Calculated properties

Within HSE06+D3, C$_2$N$_2$Te$_2$ (P2$_1$2$_1$2$_1$, orthorhombic) (at 4 GPa) is found to have a lattice constant a of 4.876 Å, a lattice constant b of 6.127 Å, a lattice constant c of 16.04 Å, a density of 4.260 g/cm³, a mean distance to the nearest neighbour of 1.456 Å and a shortest distance from C to its first shell of neighbours of 1.159 Å.
Within r2SCAN, ordered SnPbSe$_{0.5}$Te$_{1.5}$ (Cmmm, orthorhombic) (at 2 GPa) is found to have a lattice constant a of 8.894 Å, a lattice constant b of 12.55 Å, a lattice constant c of 4.452 Å, a density of 7.444 g/cm³, a mean distance to the nearest neighbour of 3.101 Å and a shortest distance from Sn to its first shell of neighbours of 3.084 Å.